Simulation summary

Task: estimate the r²SCAN result for AlFe5Si4 (space group P4/mmm).
Answer: volume 10 Å³/atom

Task: estimate the r2SCAN+rVV10, with faces that a learned potential relaxed and DFT didn't result for Ag2SiSe2S (space group Cmc21).
Answer: formation energy of a 5 nm particle, from slabs that a learned potential relaxed and DFT didn't -0.271 eV per atom